Simulation summary

r2SCAN, for the best-conducting or the mean polarisation predicts that Mo1 Ta2 Ti1 (#216) (remark: above a zero of ε1 at 2.01 eV that is too damped to count) has a ħω_p of the lowest plasmon (most conductive polarisation or polarisation average) of 14.52 eV. r2SCAN+rVV10 gives Bi3 Sc4 Te1 (#65) a formation energy from the elements of -0.98 eV atom⁻¹. r2SCANh predicts that tetragonal double perovskite Sr2GaSbO6 has an optical dielectric constant of 3.78, a frequency of the lowest Γ-point optical mode of 24 cm-1 and a highest Γ-point phonon frequency including LO–TO splitting of 808 cm-1. r2SCAN predicts that the Ga1 La1 Te2 (0001) surface (#166) has a VBM depth below vacuum of 4.62 eV.